Within r2SCAN, MgZn5CdSe7 (space group Cm, #8) (remark: without LO-TO splitting) is found to have a highest Γ-point phonon frequency of 299 cm^-1.

Cd2PtAg (space group P4/mmm, #123) was studied in PBEsol (remark: without LO-TO splitting), where its highest Γ-point phonon frequency equals 163 cm^-1.

LaZnPO (space group R-3m, #166) (uniaxial strain ∥ [11-20]: -1.5%) was studied in PBEsol (remark: without LO-TO splitting), where its highest Γ-point phonon frequency equals 409 cm^-1.

Within HSE06, Cs2AuAlH6 (space group Cm, #8) (remark: without LO-TO splitting) is found to have a highest Γ-point phonon frequency of 2060 cm^-1.

rock-salt titanium carbide (uniaxial strain ∥ [111]: -1%) was studied in MEAM (force field) (remark: without LO-TO splitting), where its highest Γ-point phonon frequency equals 695 cm^-1.

TaNb3N4 (space group Cmm2, #35) was studied in SevenNet-l3i5 (machine-learned potential) (remark: without LO-TO splitting), where its highest Γ-point phonon frequency equals 581 cm^-1.

CaYSeS (space group R3m, #160) (applied [0001]–[1-100] shear of +2.4%) was studied in r2SCAN (remark: without LO-TO splitting), where its highest Γ-point phonon frequency equals 287 cm^-1.

Within PET-OMat-S (machine-learned potential), BaAuPb3 (space group I4mm, #107) (remark: doubtful: it relaxed to a cell whose proportions differ from the given one's by over 8%; without LO-TO splitting) is found to have a highest Γ-point phonon frequency of 111 cm^-1.

Within PBEsol, Cd4SSe3 (space group Pm) (remark: without LO-TO splitting) is found to have a highest Γ-point phonon frequency of 264 cm^-1.

Within MACE-MPA-0 (machine-learned potential), V2WMoSi4 (space group Pmm2, #25) (remark: without LO-TO splitting) is found to have a highest Γ-point phonon frequency of 306 cm^-1.

Zr3AlC (space group Pm-3m) (on the lattice of Ti3AlC) was studied in PBEsol (remark: without LO-TO splitting), where its highest Γ-point phonon frequency equals 830 cm^-1.

calcite-type gallium borate (space group R-3c, #167) (uniaxial strain ∥ [0001]: -1.6%) was studied in PBEsol (remark: without LO-TO splitting), where its highest Γ-point phonon frequency equals 1232 cm^-1.

AgCuSn4 (space group P4/mmm, #123) was studied in HSE06 (remark: without LO-TO splitting), where its highest Γ-point phonon frequency equals 143 cm^-1.

Within HSE06, Rb2NaP (space group P63/mmc) (-0.75% biaxial strain in the (0001) plane) (remark: without LO-TO splitting) is found to have a highest Γ-point phonon frequency of 176 cm^-1.

Within PBEsol, VW (space group Fd-3m, #227) (remark: without LO-TO splitting) is found to have a highest Γ-point phonon frequency of 292 cm^-1.

Within PBEsol, TiVInC (space group P-3m1, #164) (remark: without LO-TO splitting) is found to have a highest Γ-point phonon frequency of 675 cm^-1.